Calculated properties

the Co monomer on Cu(100) with a quarter of the first-layer atoms replaced by Sn was studied in r²SCAN+rVV10 (remark: the added element's arrangement is assumed), where its distance to the nearest Cu atom (at the easiest hop's saddle) equals 2.25 Å, its height above the clean surface's outermost atom (at the easiest hop's saddle) equals 1.43 Å, its Bader charge (at the easiest hop's saddle) equals 0.19 e and its magnitude of its Hirshfeld spin moment (at the easiest hop's saddle) equals 2.10 μB.